crystal & space group & method & highest long-lived on-site d-electron moment in the paramagnetic (PM) phase [μ_B] & max. d-shell μ$_{inst}$ [μ_B] & QP mass enhancement \\
\hline
orthorhombic Pt$_3$Ni$_7$ & Pmm2 & PBEsol+DMFT & 0.390 & 1.063 & 2.144 \\